Calculated properties

surface dissociation step CH₃N(CH₂)CH₂CH₂N(CH₃)CH₃* + * → CH₃N(CH)CH₂CH₂N(CH₃)CH₃* + H* on Al/Ni-terminated NiAl(110) by harmonic transition-state theory on r2SCAN+rVV10//rev-vdW-DF2 (remark: the same calculation in rev-vdW-DF2 missed its lab check on barriers) => log10 of the forward rate coefficient in s⁻¹ at 200 °C 7.3, log10 of the forward rate coefficient in s⁻¹ at 300 °C 8.3, log10 of the forward rate coefficient in s⁻¹ at 400 °C 9.0, 300 °C reverse rate constant per site at unit coverages, log10(k/s⁻¹) 7.8
the reaction Co(Cp)* + H* → Co* + CpH* on Co/Si-terminated CoSi(100) by harmonic transition-state theory on optB88-vdW//rev-vdW-DF2 (remark: the same calculation in rev-vdW-DF2 missed its lab check on barriers; the saddle is only one stage's, and another may be higher; DFT didn't follow the whole path) => log10(kf/s⁻¹) at 200 °C, per site at unit coverages -21.0, log10(kf/s⁻¹) at 300 °C, per site at unit coverages -15.3, log10(kf/s⁻¹) at 400 °C, per site at unit coverages -11.2, 300 °C reverse rate constant per site at unit coverages, log10(k/s⁻¹) -0.8
surface reaction CHNH₂* → CNH₂* + H* on the Si-terminated PtSi(011) surface (axes b < a < c) by harmonic transition-state theory on optB88-vdW//rev-vdW-DF2 (remark: the same calculation in rev-vdW-DF2 missed its lab check on barriers) => log10 of the forward rate coefficient in s⁻¹ at 200 °C -3.9, log10 of the forward rate coefficient in s⁻¹ at 300 °C -1.0, log10 of the forward rate coefficient in s⁻¹ at 400 °C 1.1
MoH(CO)₃(ads) → Mo(CO)₃(ads) + H(ads) on the Mo(110) surface by harmonic transition-state theory on r2SCAN+rVV10//rev-vdW-DF2 (remark: the same calculation in rev-vdW-DF2 missed its lab check on barriers) => log10 of the forward rate coefficient in s⁻¹ at 200 °C 10.3, log10 of the forward rate coefficient in s⁻¹ at 300 °C 10.9, log10 of the forward rate coefficient in s⁻¹ at 400 °C 11.2, 300 °C reverse rate constant per site at unit coverages, log10(k/s⁻¹) 6.3
AlH₃I* -> AlH₃* + I* on γ-TiAl(110) with Al termination by harmonic transition-state theory on optB88-vdW//rev-vdW-DF2 (remark: the same calculation in rev-vdW-DF2 missed its lab check on barriers; a bond is so stretched that an adsorbate may be little more than its pieces) => log10 of the forward rate coefficient in s⁻¹ at 200 °C 7.2, log10 of the forward rate coefficient in s⁻¹ at 300 °C 8.2, log10 of the forward rate coefficient in s⁻¹ at 400 °C 8.9
splitting of CH₂CCH₂* into co-products CH₂C* and CH₂* on the (111) face of copper by harmonic transition-state theory on rev-vdW-DF2 (remark: this method missed its lab check on barriers) => log10 of the forward rate coefficient in s⁻¹ at 200 °C 0.2, log10 of the forward rate coefficient in s⁻¹ at 300 °C 2.5, log10 of the forward rate coefficient in s⁻¹ at 400 °C 4.1, 300 °C reverse rate constant per site at unit coverages, log10(k/s⁻¹) 10.1, base-10 logarithm of the reactive sticking coefficient at 300 °C -9.3
surface reaction MoCl* + H* → Mo* + HCl* on the Si-terminated Mo₃Si(110) surface by harmonic transition-state theory on optB88-vdW//rev-vdW-DF2 (remark: the same calculation in rev-vdW-DF2 missed its lab check on barriers) => log10(kf/s⁻¹) at 200 °C, per site at unit coverages -5.2, log10(kf/s⁻¹) at 300 °C, per site at unit coverages -1.9, log10(kf/s⁻¹) at 400 °C, per site at unit coverages 0.5, 300 °C reverse rate constant per site at unit coverages, log10(k/s⁻¹) 12.7
the reaction SiHN(C(CH3)(NCH3))(CH3)* → Me-amd* + SiH* on Ru(10-11), Me-amd: N,N'-dimethylacetamidinate by harmonic transition-state theory on r2SCAN+rVV10//rev-vdW-DF2 (remark: the same calculation in rev-vdW-DF2 missed its lab check on barriers) => log10 of the forward rate coefficient in s⁻¹ at 200 °C 9.1, log10 of the forward rate coefficient in s⁻¹ at 300 °C 9.8, log10 of the forward rate coefficient in s⁻¹ at 400 °C 10.3, 300 °C reverse rate constant per site at unit coverages, log10(k/s⁻¹) 3.9
reaction Ti(NH2)CpCl2* → TiCpCl2* + NH2* on N/Ti-terminated TiN(100) by harmonic transition-state theory on r2SCAN+rVV10//rev-vdW-DF2 (remark: the same calculation in rev-vdW-DF2 missed its lab check on barriers) => log10 of the forward rate coefficient in s⁻¹ at 200 °C 4.4, log10 of the forward rate coefficient in s⁻¹ at 300 °C 5.9, log10 of the forward rate coefficient in s⁻¹ at 400 °C 7.0, 300 °C reverse rate constant per site at unit coverages, log10(k/s⁻¹) 7.7
AlH(CH₃)₂F* + TiF₃* -> Al(CH₃)₂F* + TiHF₃* on Al-terminated Al₃Ti (110) by harmonic transition-state theory on rev-vdW-DF2 (remark: this method missed its lab check on barriers) => log10(kf/s⁻¹) at 200 °C, per site at unit coverages 10.3, log10(kf/s⁻¹) at 300 °C, per site at unit coverages 10.7, log10(kf/s⁻¹) at 400 °C, per site at unit coverages 11.0, 300 °C reverse rate constant per site at unit coverages, log10(k/s⁻¹) 6.7
H transfer from adsorbed N(CH₃)₂ to the Si/Ti-terminated C54-TiSi₂(131) surface (unit cell with a < b < c) to give CH₃NCH₂* and H* by harmonic transition-state theory on optB88-vdW//rev-vdW-DF2 (remark: the same calculation in rev-vdW-DF2 missed its lab check on barriers) => log10 of the forward rate coefficient in s⁻¹ at 200 °C 0.1, log10 of the forward rate coefficient in s⁻¹ at 300 °C 2.1, log10 of the forward rate coefficient in s⁻¹ at 400 °C 3.4, 300 °C reverse rate constant per site at unit coverages, log10(k/s⁻¹) 3.5
elementary step *Al(N(CH₃)₂)2Br → *Al(N(CH₃)₂)2 + *Br over the Al-terminated Al₃Ta (110) facet by harmonic transition-state theory on RPBE//rev-vdW-DF2 => log10 of the forward rate coefficient in s⁻¹ at 200 °C 8.9, log10 of the forward rate coefficient in s⁻¹ at 300 °C 9.6, log10 of the forward rate coefficient in s⁻¹ at 400 °C 10.1, 300 °C reverse rate constant per site at unit coverages, log10(k/s⁻¹) 11.1, base-10 logarithm of the reactive sticking coefficient at 300 °C 0.0
elementary step CH₂OH* → CH₂* + OH* on RhAl(110) with mixed Al/Rh termination by harmonic transition-state theory on optB88-vdW//rev-vdW-DF2 (remark: the same calculation in rev-vdW-DF2 missed its lab check on barriers) => log10 of the forward rate coefficient in s⁻¹ at 200 °C 8.6, log10 of the forward rate coefficient in s⁻¹ at 300 °C 9.5, log10 of the forward rate coefficient in s⁻¹ at 400 °C 10.0, 300 °C reverse rate constant per site at unit coverages, log10(k/s⁻¹) 5.1
reaction Mo((CH3)3CN)* → Mo* + (CH3)3CN* on Mo/N-terminated β-Mo2N(001) by harmonic transition-state theory on r2SCAN+rVV10//rev-vdW-DF2 (remark: the same calculation in rev-vdW-DF2 missed its lab check on barriers; the program warned about an electronic state; the barrier may be too low, as DFT didn't follow the whole path) => log10 of the forward rate coefficient in s⁻¹ at 200 °C 2.4, log10 of the forward rate coefficient in s⁻¹ at 300 °C 4.3, log10 of the forward rate coefficient in s⁻¹ at 400 °C 5.6
dissociation of adsorbed CH₃CCH₂ into CH₂CCH₂* and H* on Si-terminated t-WSi₂(112) (tetragonal) by harmonic transition-state theory on rev-vdW-DF2 (remark: this method missed its lab check on barriers) => log10 of the forward rate coefficient in s⁻¹ at 200 °C 0.7, log10 of the forward rate coefficient in s⁻¹ at 300 °C 2.5, log10 of the forward rate coefficient in s⁻¹ at 400 °C 3.8, 300 °C reverse rate constant per site at unit coverages, log10(k/s⁻¹) 3.1
Al(CH₃)₂F(ads) → Al(CH₃)₂(ads) + F(ads) on the W(110) surface by harmonic transition-state theory on rev-vdW-DF2 (remark: this method missed its lab check on barriers; a bond is so stretched that an adsorbate may be little more than its pieces) => log10 of the forward rate coefficient in s⁻¹ at 200 °C 6.0, log10 of the forward rate coefficient in s⁻¹ at 300 °C 7.4, log10 of the forward rate coefficient in s⁻¹ at 400 °C 8.4